DFT results

MnPdS2 (space group R-3m) was studied in MACE-MPA-0 (machine-learned potential), where its average volume per atom equals 16.8 Å³/atom.
CdF6MgRb2 (space group P4/mmm) was studied in LMBJ, where its calculated largest gap near E_F equals 8.184 eV and its calculated E_LUMO − E_HOMO equals 8.184 eV.
A C-on-S substitution (C_S) (site 2 of 3) in HfS3 (space group P2_1/m) (site fraction 1/24) was studied in HSE06, where its calculated largest gap near E_F equals 1.675 eV and its calculated E_LUMO − E_HOMO equals 1.675 eV. In experiments on undoped HfS3 (ZrSe3 type, P21/m), the optical gap is 2.8 eV (optical absorption).
Within PBEsol+D3(BJ), the AgFSrTe(100) surface (space group P4/nmm) (slab thickness = 10.7 Å) is found to have an EA of 2.73 eV.
Within r2SCAN, the FMnO3Sr2(100) surface (space group P4/nmm) (slab thickness = 7.6 Å) (remark: not the ground state) is found to have an E_surf of 0.75 J/m2.
Within PET-OMat-S (machine-learned potential), a Cl-on-Br substitution (Cl_Br) in BrEuI (space group Pnma) (site fraction 1/8) is found to have a substitution energy of -0.57 eV.
Within r2SCAN+D3(BJ), the As2CdNa4(11-20) surface (space group R-3m) (slab thickness = 5.1 Å) (remark: doubtful: it includes the strain energy of another functional's geometry) is found to have an E_surf of 0.43 J/m2.
Within LAK, a neutral Sn-on-Zn antisite in SnZnSe2 (space group Pmmn) (32-atom cell, from the pure elements) (remark: doubtful: it includes the strain energy of another functional's geometry) is found to have a defect formation enthalpy ΔH_f of 1.92 eV.